dissociation of CHFCl2 into CHCl2 and F in the gas phase by PBE0-D3(BJ)//ωB97X-D3(BJ) (remark: not checked against measurements) → bond dissociation energy (BDE) at 0 K 4.48 eV
single W atom on freestanding 1H-NbS2 monolayer with one S vacancy in the top S layer by r2SCAN+rVV10 on rev-vdW-DF2 geometries (remark: this method missed its lab check; noisy, as this method makes the sheet falsely magnetic) → penetration transition-state energy vs. free atom -4.41 eV, energy difference between the penetration transition state and an adatom on the pristine sheet, positive if the transition state is higher 1.96 eV
electron-induced dipolar dissociation of gaseous OsOCl4 into Cl⁻ and OsOCl3⁺ by ωB97M-V//ωB97X-D3(BJ) (remark: not checked against measurements) → thermochemical threshold E_th(0 K) 8.08 eV
amorphous Al2O3 with 7.2 OH per nm², reaction Mo(CO)6 → Mo(CO)5* + CO at a full inhibitor layer of hexafluoroacetylacetone (enol) (bound by Hhfac + OH* → C5HO2F6* + H2O; 2.7 per nm²), 1.11 nm² cell, gas at 10 Pa by transition-state theory on rev-vdW-DF2//r2SCAN+rVV10 (remark: not checked against measurements; from a constrained structure, not a true saddle; one patch of a glass that a learned potential made; the slab has a lower form; with estimated vibrations) → log10 k_fwd (k_fwd in s⁻¹, adsorbed reactant) at 250 °C -57.0
Mo + Ir system (two neutral atoms in free space), lowest electronic state found by scalar-relativistic r2SCAN → highest occupied one-electron energy level at an internuclear separation of 0.35 Å -3.61 eV, highest occupied one-electron energy level at an internuclear separation of 0.4 Å -2.86 eV, highest occupied one-electron energy level at an internuclear separation of 0.45 Å -2.50 eV, highest occupied one-electron energy level at an internuclear separation of 0.5 Å -3.56 eV, highest occupied one-electron energy level at an internuclear separation of 0.6 Å -2.52 eV, highest occupied one-electron energy level at an internuclear separation of 0.7 Å -3.79 eV
S + Pd system (two neutral atoms in free space), lowest electronic state found, positive if the Pd end is positive by scalar-relativistic r2SCAN → net electric dipole at a pair distance of 0.25 Å -1.46 D, net electric dipole at a pair distance of 0.3 Å -0.82 D, net electric dipole at a pair distance of 0.35 Å -1.28 D, net electric dipole at a pair distance of 0.4 Å -1.17 D, net electric dipole at a pair distance of 0.45 Å -0.88 D, net electric dipole at a pair distance of 0.5 Å -0.46 D
Si, V_Si-B_Si, charge 0, spin 1/2, about Cs symmetry, nucleus: Si with 4 Si at 2.35 to 2.36 Å, 3.81 Å from the atom with the most spin, mean of 2 alike by hybrid DFT (HSE06) → Voronoi atomic spin population ρ 0.036 electrons, PAW-sphere s spin population of the atom 0.003 electrons, p-projected spin magnetization within the atom's PAW sphere 0.013 electrons, d-projected spin magnetization within the atom's PAW sphere 0.001 electrons
breaking of the Si-O bond in a cluster model of SiO2, SiF3-OSi(OH)3, on reaction with NH3 in the aqueous phase, 3 further explicit waters, etchant at 1 mol/L, associative path by ωB97M-V/C-PCM//B3LYP-D4 (remark: this method missed its lab check) → relative Gibbs energy of intermediate 4 (adduct, 25 °C, separated reactants taken as zero) 11.9 kJ mol⁻¹, Gibbs energy change from the separated reactants to the fifth transition state (Si–O bond rupture) at 25 °C 22.8 kJ mol⁻¹, G_rel of the product complex (25 °C, reference: infinitely separated reactants) 4.7 kJ mol⁻¹